DFT results

HSE06 gives Sc2Se5O13 (P-1, no. 2) a theoretical single-layer band gap of 4.63 eV.

HSE06 gives the (110) surface of Gd3Al5O12 garnet (terminated by a half layer of Al, with O beneath, from the bulk band edges) an ionisation energy of 8.01 eV.

r2SCAN with HSE06 band edges gives selenium replacing sulfur in RhBiS (P2_13, no. 198) (Δμ at the growth limit of lowest defect ΔH_f) a defect formation energy at mid-gap of 0.10 eV.

r2SCAN with HSE06 band edges predicts that Sn on Sr's site in tetragonal SrSnO3 (I4/mcm) (in the growth that favours it most) (remark: further charges may be stable) has a defect formation energy at mid-gap of 0.30 eV.